First-principles data

initially bare tetragonal SrTiO3(001), SrO-ended, after replacing 14.9 O per nm² by S, reaction O(surface) + H2S(g) → S(surface) + H2O(g), 1.21 nm² cell
functional: RPA@PBEsol//r2SCAN+rVV10
remark: not checked against measurements; a rebuilt layer, which a real surface needn't reach; the slab may be too thin
cumulative average reaction energy up to this coverage, starting from zero: 0.33 eV

MFM capacitor at V = 0 (film: Pca21 Hf₀.₅Zr₀.₅O₂ (001), both electrodes: TiN (111) with Ti termination), 8 cation planes thick, ordered alloy, rock-salt TiN strained to fit the film, single domain, polarization counted from cubic fluorite, with Al in place of all the outermost cations and 1/2 O removed for each outermost cation at its top interface, polarized away from the top interface, at the interface that the polarization points toward
functional: r2SCAN+rVV10
remark: not checked against measurements; the film became distorted at an interface; the film reconstructed here
number of contacts per unit area between film Zr and electrode Ti atoms: 13.9 per nm²
shortest distance from a film zirconium atom to an electrode titanium atom: 2.90 angstrom
⟨d⟩ of Zr(film)–Ti(electrode) contacts: 3.38 angstrom

bare, unpassivated (001) surface of the C54 polymorph of TiSi₂, W atom (in Cl3W; bonded to 3 Cl, and to 2 Si and 2 Ti of the surface) of reacted WCl6 (split into Cl3W (on Si and Ti) and 3 × Cl (on Ti)), coverage 0.64 per nm²
functional: RPBE ΔSCF on r2SCAN+rVV10 geometries
remark: not checked against measurements; the thin slab distorts; the surface is metastable, as it has a lower form; other products may be lower; less sure for a transition metal in a compound
shift in W 4f7/2 core ionisation energy (binding energy plus adsorbate-free surface work function) relative to tungsten attached to 6 Cl in WCl₆ gas: -7.59 eV

N vacancy with added H near the interface of Si₃N₄ on the polar faces of GaN, 1.4 Å into the GaN from interface 1, the Ga face, (0001), of GaN against Si3N4
functional: hybrid DFT (HSE06)
remark: one site in one model; the passivant doesn't stay bonded at the defect; its depth differs with its charge; this method missed its lab check
isotropic HFCC (69Ga) of the atom with the largest spin population, charge state +3: 185.1 MHz

zincblende GaAs [F4̄3m, cubic], oxygen at the arsenic position, net spin 1 μB at charge 0 and 0 μB at charge -1
functional: HISS
remark: one charge is never the lowest (negative U); one vibration describes it poorly; such values missed their lab check
effective phonon energy at charge 0, 0/-1 configuration coordinate: 16 meV
Huang–Rhys factor in charge state -1, starting from the geometry of charge state 0: 30
effective phonon energy at charge -1, 0/-1 configuration coordinate: 20 meV

amorphous oxide with a metal composition of In:Ga:Zn = 1:4:1, O atom (neighbours Ga at 1.87 Å (which has 5 O), Ga at 1.90 Å (4 O), Ga at 1.90 Å (3 O); 2.95 Å from the defect) at an O vacancy with one H 2.3 Å away (charge 0; as H on metal; the missing O was bonded to 1 In and 2 Ga; the metals nearest to the vacant site are Ga at 1.7 Å, Ga at 2.0 Å, In at 2.2 Å, Zn at 3.1 Å and Ga at 3.2 Å)
functional: HSE06 on r2SCAN geometries
remark: not checked against measurements; a learned potential made the glass; this form is never the stable one in HSE06
¹⁷O a_iso: -68.5 MHz
¹⁷O hyperfine principal value (smallest in magnitude): -59.5 MHz
¹⁷O HFC tensor principal value of intermediate magnitude: -60.0 MHz
principal value of A(¹⁷O) with the largest magnitude: -86.0 MHz

α-cristobalite SiO2(101) with 4.9 single silanols per nm², O atom (in CH5O3Si; bonded to O and Si) of the adsorbed product of the step O-SiH2Me* + O3 → O-SiHMe(OOOH)* (earlier: SiH3Me binds at O-H and loses H as H2), coverage 0.61 per nm²
functional: HSE06 ΔSCF on r2SCAN+rVV10 geometries
remark: its lab check passed, but had no case like this; the product may have lower forms
binding energy E_b of the oxygen 1s level with respect to the vacuum level of the surface without adsorbates (calibrated to one measured line): 538.71 eV
ΔE_B(O 1s) relative to the substrate line: 0.76 eV

gaseous Al(OSiH3), name: (siloxo)aluminium
functional: binary-encounter-Bethe (BEB) theory on G0W0 levels//ωB97X-D3(BJ)
remark: this method missed its lab check
maximum total electron-impact ionization cross section: 9.22 Å²

Al(C₂H₅)I* → Al(C₂H₅)* + I* on Al/Cu-terminated η2-CuAl(001) (axes b < c < a)
functional: RPBE//rev-vdW-DF2
remark: the saddle has no imaginary mode on a rigid slab
activation barrier relative to the adsorbed reactant: 0.23 eV

gas-phase ion-pair formation e⁻ + ZrCl3(hmds) → ZrCl3⁻ + hmds⁺ (rearranged) + e⁻, hmds: bis(trimethylsilyl)amido
functional: B2GP-PLYP-D3(BJ)//ωB97X-D3(BJ)
remark: not checked against measurements; a ground state's spin is unsure; spin-contaminated
thermodynamic threshold (T = 0 K): 9.17 eV

combined attack of H₃PO₄(aq) and H₃O⁺(aq) that cleaves the Si–N bond in silicon nitride modeled as the cluster SiF₃-N(SiH₃)₂, 3 further explicit waters, etchant at 1 mol/L, its parts already together, associative path
functional: ωB97M-V/SMD//B3LYP-D4
remark: this method missed its lab check
ΔG of the product complex vs. separated reactants (25 °C): 2.3 kJ mol⁻¹

a-Al₂O₃ on monolayer MoS₂, O dangling bond (backed by two Al) (charge 0; spin moment 1 μB; 1.7 Å into the amorphous Al2O3 from the interface; nearest its centre are O at 0.0 Å, Al at 1.8 Å and Al at 1.9 Å) in a stack
functional: PBEsol on HSE06+D3(BJ) geometries
remark: atoms' shifts narrowly missed their lab check; one small model of the interface
initial-state O 1s BE with the defect minus that without it, for one atom 0.0 Å from the defect center: -0.98 eV
initial-state Al 2p BE with the defect minus that without it, for one atom 1.8 Å from the defect center: -0.41 eV
initial-state Al 2p BE with the defect minus that without it, for one atom 1.9 Å from the defect center: -0.43 eV
defect-induced initial-state O 1s binding-energy shift for one atom 2.6 Å from the defect center (lower-valued of 2 site types at that distance): -0.23 eV
defect-induced initial-state O 1s binding-energy shift for one atom 2.6 Å from the defect center (higher-valued of 2 site types at that distance): 0.24 eV
initial-state O 1s BE with the defect minus that without it, for one atom 2.7 Å from the defect center: 0.01 eV